Calculated properties

According to ωB97M-V//ωB97X-D3(BJ), gaseous Pd(hfac)2 (name: bis(hexafluoroacetylacetonato)palladium) has a Pd 4d weight in the excess-electron MO of the relaxed anion of 64 %, an O 2p weight in the excess-electron MO of the relaxed anion of 26 % and an RMS radius of the excess-electron orbital in the relaxed anion of 1.7 Å.
According to ωB97M-V//ωB97X-D3(BJ), gaseous PdMe (name: methylpalladium) has a Pd 4d weight in the excess-electron MO of the relaxed anion of 37 %, a Pd 5s weight in the excess-electron MO of the relaxed anion of 29 %, a C 2p weight in the excess-electron MO of the relaxed anion of 23 %, an excess-electron MO fraction outside the free atoms' occupied AO shells (optimized anion) of 10 % and an RMS radius of the excess-electron orbital in the relaxed anion of 1.9 Å.
According to ωB97M-V//ωB97X-D3(BJ), gaseous PdCpF (name: (cyclopentadienyl)fluoropalladium) has a Pd 4d weight in the excess-electron MO of the relaxed anion of 52 %, a C 2p weight in the excess-electron MO of the relaxed anion of 34 %, a F 2p weight in the excess-electron MO of the relaxed anion of 5 %, an excess-electron MO fraction outside the free atoms' occupied AO shells (optimized anion) of 4 % and an RMS radius of the excess-electron orbital in the relaxed anion of 1.8 Å.
At the ωB97M-V//ωB97X-D3(BJ) level, gaseous PdCl2 (name: palladium dichloride) shows a Pd 4d weight in the excess-electron MO of the relaxed anion of 56 %, a Cl 3p weight in the excess-electron MO of the relaxed anion of 43 % and an RMS radius of the excess-electron orbital in the relaxed anion of 1.9 Å.